1. Ca₃Ni₂O₅ (Cm): r2SCAN net moment 0.3 μB per atom
2. HfVSe4 (P-3m1), -1% biaxial strain in the (0001) plane: PBE net moment 0.2 μB per atom
3. La2CoO4 (I4/mmm): LAK net moment 0.4 μB per atom
4. FePtNi₆ (Pmm2): LDA net moment 0.8 μB per atom
5. MnCoNiSi (F-43m): PBE net moment 1.2 μB per atom
6. PtReSe₄ (P3m1), 3 GPa: rev-vdW-DF2 net moment 0.2 μB per atom
7. VSnS₄, freestanding sheet, both in-plane lattice constants changed by +1.5%: PBEsol net moment 0.1 μB per atom
8. Sr₂RuNbO₆ (I4/m), -2% uniaxial strain parallel to [110]: PBEsol net moment 0.1 μB per atom
9. Co6VO8 (R-3m): PBE+U net moment 0.1 μB per atom
10. MnHg (Pm3̄m): WC net moment 0.0 μB per atom
11. Cs₃Ni₂O₄ (F222): r2SCAN net moment 0.0 μB per atom
12. RuFe₂Pt (P4/mmm), +1.6% strain along [110], no Poisson relaxation: PBEsol net moment 0.0 μB per atom